hydrolytic Si–N scission mediated by aqueous NH3 in a Si(NH2)2(OH)-NHSiH3 cluster representing silicon nitride, explicit solvation by 3 further H2O, 1 mol dm⁻³ etchant, by an associative mechanism; ωB97M-V/SMD//B3LYP-D4 (remark: this method missed its lab check; in ωB97M-V/SMD it lies below a neighboring minimum, so is no barrier from that side); Gibbs free energy of the second transition state (H transfer) relative to the separated reactants at 25 °C: 51.8 kJ mol⁻¹; ΔG(TS4) vs. separated reactants (H transfer, 25 °C): 34.9 kJ mol⁻¹
aqueous cleavage of the Zn-O bond of Zn(OH)(H2O)2-OIn(OH)2(H2O) (a cluster model of an oxide of In, Ga, Zn or Sn, such as IGZO or ITO) by oxalic acid, 3 added explicit waters, c(etchant) = 1 mol/L, via initial addition of the new group to the metal; r²SCAN-D4/SMD//B3LYP-D4 (remark: this method missed its lab check; the vibrations don't confirm a saddle; includes the metal's uptake of water; the metal may hold too few waters; forms with a further bridge, which can be much lower, were left out); G_rel(TS2) at 25 °C (Zn–O bond making, isolated reactants = 0): -72.7 kJ mol⁻¹
attack of HF(aq) that breaks the Si–N bond of Si(NH2)(OH)2-NHSiH3 (a cluster representing silicon nitride), explicit solvation by 3 further H2O, 1 mol dm⁻³ etchant, by an associative mechanism; LC-ωPBE-D3(BJ)/SMD//B3LYP-D4 (remark: this method missed its lab check; in ωB97M-V/SMD it lies below a neighboring minimum, so is no barrier from that side); Gibbs free energy of the second transition state (H transfer) relative to the separated reactants at 25 °C: 11.8 kJ mol⁻¹; TS3 Gibbs energy vs. free reactants (2 H transfers, 25 °C): 11.1 kJ mol⁻¹
silicon nitride wet-etch step in which aqueous HF with acetic acid breaks the Si-N bond of the model cluster Si(NHSiH3)2F-NHSiH3, 3 more waters included explicitly, 1 mol dm⁻³ etchant with its components already associated, proceeds associatively; PBE0-D3(BJ)/SMD//B3LYP-D4 (remark: this method missed its lab check; in ωB97M-V/SMD it lies below a neighboring minimum, so is no barrier from that side); Gibbs free energy of the second transition state (H transfer) relative to the separated reactants at 25 °C: 20.5 kJ mol⁻¹
aqueous germanium–germanium bond oxidation in the GeH2F–GeH3 cluster model of Ge with peracetic acid as the oxidant, 3 more waters included explicitly, 1 mol dm⁻³ etchant, oxidation proceeds stepwise; ωB97M-V/SMD//B3LYP-D4 (remark: this method missed its lab check; probably too high, as this functional overestimates saddles with a long O-O bond); G_rel of TS2 (Ge–O formation, Ge–Ge and O–O scission, 2 × H transfer, 25 °C, zero at isolated reactants): 127.5 kJ mol⁻¹
F⁻-induced Si–N bond scission in Si(NHSiH3)(NH2)2-NHSiH3 (a cluster representing silicon nitride) in water, explicit solvation by 3 further H2O, 1 mol dm⁻³ etchant, by an associative mechanism; LC-ωPBE-D3(BJ)/SMD//B3LYP-D4 (remark: this method missed its lab check; in ωB97M-V/SMD it lies below a neighboring minimum, so is no barrier from that side); Gibbs free energy of the second transition state (H transfer) relative to the separated reactants at 25 °C: 74.1 kJ mol⁻¹
the aqueous cleavage of the Ge-O bond of Ge(OH)3-OGe(OH)3 (a cluster model of GeO2) by HF2⁻ with NH4⁺, 3 further explicit waters, etchant at 1 mol/L, its parts already together, associative path; ωB97M-V/C-PCM//B3LYP-D4 (remark: this method missed its lab check; in ωB97M-V/SMD it lies below a neighboring minimum, so is no barrier from that side); Gibbs free energy of the second transition state (H transfer) relative to the separated reactants at 25 °C: 0.6 kJ mol⁻¹
aqueous cleavage of the Si-N bond of Si(OPO(OH)2)(OH)2-NHSiH3 (a cluster model of nitride in phosphoric acid) by water, +3 explicit H2O, pure H2O, associative; PBE0-D3(BJ)/SMD//B3LYP-D4 (remark: this method missed its lab check; in ωB97M-V/SMD it lies below a neighboring minimum, so is no barrier from that side); Gibbs free energy of the second transition state (H transfer) relative to the separated reactants at 25 °C: -8.4 kJ mol⁻¹
the aqueous cleavage of the Sn-N bond of Sn(OH)3-NHSn(OH)3 (a cluster model of the oxidised surface of a nitride of Sn) by H3PO4, 3 further explicit waters, etchant at 1 mol/L, a path on which the metal first binds the new group; ωB97M-V/SMD//B3LYP-D4 (remark: this method missed its lab check; no saddle was found, so a constrained structure stands in for it; includes the metal's uptake of water; the metal may hold too few waters; forms with a further bridge, which can be much lower, were left out); ΔG‡(TS2) with respect to the separated reactants for Sn–N bond scission at 25 °C: -58.3 kJ mol⁻¹
hydrolytic Si–N scission by the acid H3O⁺(aq) in a Si(NH2)3-NHSi(NH2)3 cluster representing silicon nitride, explicit solvation by 3 further H2O, 1 mol dm⁻³ etchant, by an associative mechanism; r²SCAN-D4/SMD//B3LYP-D4 (remark: this method missed its lab check; in ωB97M-V/SMD it lies below a neighboring minimum, so is no barrier from that side); Gibbs free energy of the second transition state (H transfer) relative to the separated reactants at 25 °C: -51.7 kJ mol⁻¹; G_rel of the 4th TS (2 hydrogen transfers, 25 °C, zero at separated reactants): -51.3 kJ mol⁻¹; ΔG (separated reactants → TS5, H transfer, T = 25 °C): -46.4 kJ mol⁻¹
H3O⁺-assisted cleavage of the Si–N bond by HF in water for the Si(CH3)(NH2)2-NHSiH3 cluster model of SiCN, 3 more waters included explicitly, 1 mol dm⁻³ etchant with its components already associated, proceeds associatively; LC-ωPBE-D3(BJ)/SMD//B3LYP-D4 (remark: this method missed its lab check; in ωB97M-V/SMD it lies below a neighboring minimum, so is no barrier from that side); G(TS2, 2 H transfers) − G(separated reactants) at 25 °C: -59.1 kJ mol⁻¹; ΔG‡ for H transfer via TS3 measured from the separated reactants at 25 °C: -57.1 kJ mol⁻¹
Ge-Ge bond breaking by HF in aqueous germanium etching (cluster model GeHF2-GeH3), explicit solvation by 3 further H2O, 1 mol dm⁻³ etchant, by an associative mechanism; ωB97M-V/C-PCM//B3LYP-D4 (remark: this method missed its lab check; the vibrations don't confirm a saddle); free energy of the second transition state (Ge–Ge bond breaking) with respect to the isolated reactants at 25 °C: 167.8 kJ mol⁻¹
the aqueous cleavage of the Si-C bond of Si(OSiH3)2(OH)-CH3 (a cluster model of a low-k organosilicate) by acid hydrolysis with H3O⁺, 3 further explicit waters, etchant at 1 mol/L, dissociative path; r²SCAN-D4/SMD//B3LYP-D4 (remark: this method missed its lab check; in ωB97M-V/SMD it lies below a neighboring minimum, so is no barrier from that side; probably too high, as the hydronium must stay beside the bond); Gibbs energy of the second transition state relative to the separated reactants (Si-C forms and H transfer, 25 °C): 170.9 kJ/mol
reaction of the OH⁻ ion with GeH(SiH3)F-H (a cluster model of SiGe) in water that breaks the Ge-H bond, explicit solvation by 3 further H2O, 1 mol dm⁻³ etchant, by an associative mechanism; PBE0-D3(BJ)/SMD//B3LYP-D4 (remark: this method missed its lab check; no saddle was found, so a constrained structure stands in for it; in ωB97M-V/SMD it lies below a neighboring minimum, so is no barrier from that side); ΔG‡(TS2) with respect to the separated reactants for Ge–H bond scission at 25 °C: 83.0 kJ mol⁻¹
reaction of the F⁻ anion with SiH2(GeH3)–GeH3 (model compound for SiGe) that cleaves the Si–Ge linkage in water, explicit solvation by 3 further H2O, 1 mol dm⁻³ etchant, by an associative mechanism; r²SCAN-D4/SMD//B3LYP-D4 (remark: this method missed its lab check; no saddle was found, so a constrained structure stands in for it); ΔG‡(TS2) with respect to the separated reactants for Si–Ge bond scission at 25 °C: 77.7 kJ mol⁻¹; Gibbs free energy of TS3 (Si-O bond formation) relative to the separated reactants at 25 °C: 78.8 kJ mol⁻¹
aqueous cleavage of the Ge-S bond of Ge(OH)3-SGeH3 (a cluster model of sulfur-passivated germanium) by HCl, 3 more waters included explicitly, 1 mol dm⁻³ etchant with its components already associated, proceeds associatively; PBE0-D3(BJ)/SMD//B3LYP-D4 (remark: this method missed its lab check; in ωB97M-V/SMD it lies below a neighboring minimum, so is no barrier from that side); ΔG‡(TS2) with respect to the separated reactants for Ge–S bond scission at 25 °C: 73.4 kJ mol⁻¹